Calculations on a wurtzite Al0.67Sc0.33N(0001) capacitor with short-circuited Mo(110) electrodes (8 cation planes thick, ordered alloy with zigzag chains of the rarer cation, bcc Mo strained to fit the film, single domain, with Ti in place of the metal of the electrode's first plane at its top interface, polarized away from the top interface) with PBEsol with a finer k-mesh on r2SCAN+rVV10 geometries (remark: the same calculation in HSE06 missed its lab check) yield an electron barrier height for polarization directed away from the interface of 0.36 eV, an E_C − E_F at the interface that the polarisation points towards of 1.21 eV, a Schottky barrier for holes Φ_Bp (P away from the contact) of 2.52 eV and a φ_Bp at the interface where P points from the film into the electrode of 1.67 eV.
With PBEsol with a finer k-mesh on r2SCAN+rVV10 geometries, we obtain for a shorted capacitor of wurtzite AlN (0001) on Pt(111) and under Ti-ended TiN(111) (8 cation planes thick, fcc Pt and rock-salt TiN strained to fit the film, abrupt single-domain model, polarized toward the top interface) (remark: the same calculation in HSE06 missed its lab check; an electrode reconstructed) an electron barrier height for polarization directed away from the interface of 2.96 eV, an E_C − E_F at the interface that the polarisation points towards of 2.18 eV, a Schottky barrier for holes Φ_Bp (P away from the contact) of 1.24 eV and a φ_Bp at the interface where P points from the film into the electrode of 2.02 eV.